DFT-r2SCAN gives Ru5VTa6 (Cmmm) a Ta 5d projected DOS at the Fermi level (states/eV per Ta atom) of 0.61, a V 3d projected DOS at the Fermi level (states/eV per V atom) of 0.27 and a Ru 4d projected DOS at the Fermi level (states/eV per Ru atom) of 0.69. r2SCAN+U predicts that NpSrRbBr6 (P-31c) has a theoretical band gap Eg of 2.86 eV. DFT-r2SCAN predicts that Pb5Sc6 (Ibam) has a Sc 3d PDOS per atom integrated over occupied states of 1.8, a normalized first moment of the occupied Sc 3d projected density of states about EF of -1.38 eV, a Pb 6s PDOS per atom integrated over occupied states of 1.6, a normalized first moment of the occupied Pb 6s projected density of states about EF of -8.81 eV, a Pb 6p PDOS per atom integrated over occupied states of 3.2 and a normalized first moment of the occupied Pb 6p projected density of states about EF of -2.14 eV. DFT-r2SCAN predicts that Pt9Ca2Ba (R-3m) has a cell volume per atom of 18.9 Å3/atom. r2SCAN+rVV10 gives TcTl2I4Cl2 (C2/m) an electron effective mass me* along the b direction of 0.80 mₑ, an electron effective mass at 8° from the c axis of 1.1 mₑ and an electron effective mass at 8° from the normal to the bc plane of 3.0 mₑ. r2SCAN+U predicts that tricobalt tellurate (Co3TeO6) (C2/c) has an O 2p PDOS per atom integrated over occupied states of 5.1 and a DOS-weighted average of E − E_VBM over occupied O 2p states of -3.62 eV. DFT-HSE06 predicts that Ga2Co11Ba6O26 (P-3m1) has a theoretical band gap Eg of 2.34 eV. DFT-r2SCAN predicts that Mg2InPN4 (Pmn21) has a first-order pressure coefficient of the electronic gap of 42.2 meV/GPa, a theoretical dE_g/d ln V of -6.62 eV, a theoretical aV (lowest direct gap) of -6.62 eV and a bulk modulus of 157 GPa. DFT-r2SCAN predicts that Zn3Sc2Y (P4/mmm) has an interband ε2 averaged over 800–2500 nm of 13. r2SCAN+U predicts that Ni2FeTi3P6O24 (R3) has a minimum P–O interatomic distance of 1.48 angstrom, a minimum Ti–O interatomic distance of 1.86 angstrom, a minimum Fe–O interatomic distance of 2.00 angstrom and a minimum Ni–O interatomic distance of 2.09 angstrom. r2SCAN+U gives MnFe2Sb2(PO4)6 (R-3) a Mn 3d PDOS per atom integrated over occupied states of 5.1, a DOS-weighted average of E − E_VBM over occupied Mn 3d states of -1.98 eV, a Fe 3d PDOS per atom integrated over occupied states of 5.6, a DOS-weighted average of E − E_VBM over occupied Fe 3d states of -5.74 eV, a Sb 5s PDOS per atom integrated over occupied states of 0.6 and a DOS-weighted average of E − E_VBM over occupied Sb 5s states of -10.47 eV. DFT-r2SCAN gives CuPd4Ca2As3 (P-4m2) an absorption cross section per unit volume of a small sphere in water from 400 to 700 nm of 26 μm²/μm³ and an absorption cross section per unit volume of a small sphere in water from 700 to 1350 nm of 8.6 μm²/μm³.